Task: estimate the DFT (r2SCAN) result for interstitial H near the interface of SiO2 on relaxed Si0.25Ge0.75(001) (0.6 Å into the Si0.25Ge0.75 from interface 2, 2 Si neighbours at charge +1, 1 Si at charge -1) (remark: one site in one model; one charge is only metastable; its rebonding leaves an atom further out short of a bond; the same calculation in HSE06 missed its lab check).
Answer: transition level above valence band of Si0.25Ge0.75 (0/-1) -0.22 eV